First-principles data

## L21 TmPd2Sn
r2SCAN meta-GGA results
mean Bader basin volume (Tm): 14.1 Å³
mean Bader basin volume (Pd): 20.1 Å³
mean Bader basin volume (Sn): 20.4 Å³

## MgZr3N in Cmcm
r2SCAN meta-GGA results
bulk modulus: 105 GPa

## La21Fe8C12Bi7 in Fm-3m
r2SCAN meta-GGA results
bulk modulus: 61 GPa

## triclinic C17H12BrNO in P-1
r²SCAN+rVV10 results
field gradient Vzz (O): -15.2 ×10²¹ V/m²
field gradient's asymmetry (O): 0.24
quadrupole coupling size (O): 9.44 MHz
highest NQR line (O): 2.80 MHz
field gradient Vzz (N): -7.46 ×10²¹ V/m²
field gradient's asymmetry (N): 0.22

## orthorhombic RbAsH2 in Pmmn
r²SCAN shifted to the HSE06 gap results
refractive index at 589 nm (along a): 1.82
refractive index at 589 nm (along b): 2.03
refractive index at 589 nm (along c): 1.89

## monoclinic La3Ag2Au4 intermetallic in C2/m
r2SCAN meta-GGA results
mean Bader basin volume (La): 22.2 Å³
mean Bader basin volume (Ag): 22.5 Å³
mean Bader basin volume (Au): 26.9 Å³

## β-Li3Sb
r2SCAN meta-GGA results
distance to the next valence band: 0.00 eV

## tetragonal Ti5Co4Pd intermetallic in P4/mmm
r2SCAN meta-GGA results
formation energy: -0.42 eV per atom